Computed values

When NH3 adsorbed on a full inhibitor layer of (dimethylamino)trimethylsilane (bound by SiMe3(NMe2) + H* → SiC3H9* + C2H7N; 2.8 per nm²) on a-SiO2 with an OH site density of 4.1 sites/nm² (lateral cell area: 1.45 nm²) is calculated with r2SCAN+rVV10 (remark: this method missed its lab check on layers' densities and losses; one patch of a glass that a learned potential made; the slab has a lower form), the E_ads of the molecule (negative = bound) is -0.37 eV.
We ran r2SCAN+rVV10 on tricarbonyl(1,3-cyclohexadiene)ruthenium adsorbed on a full inhibitor layer of trimethoxy(propyl)silane (bound by Si(nPr)(OMe)3 → SiC6H15O3* + ½ H2; 1.9 per nm²), less one molecule per cell, on clean (0001) surface of ruthenium (lateral cell area: 1.57 nm²) (remark: not checked against measurements) and found that its E_ads of the molecule (negative = bound) is -1.12 eV.
When H2 adsorbed on a-Si3N4 (NH2: 4.3 nm⁻², NH: 4.3 nm⁻²) after Mo(cht)(CO)3(g) → Mo(cht)(CO)2(ads) + CO(g) (lateral cell area: 1.16 nm²) is calculated with ωB97M-V//r2SCAN+rVV10 (remark: not checked against measurements; one patch of a glass that a learned potential made; the slab has a lower form), the E_ads of the molecule (negative = bound) is -0.09 eV.
We ran r2SCAN+rVV10 on tricarbonyl(2,3-dimethylbutadiene)ruthenium adsorbed on a full inhibitor layer of 3-hexyne (bound by hexyne → C6H9* + ½ H2; 2.7 per nm²) on bare Cu(111) (1.48 nm² cell) (remark: not checked against measurements) and found that its E_ads of the molecule (negative = bound) is -0.63 eV.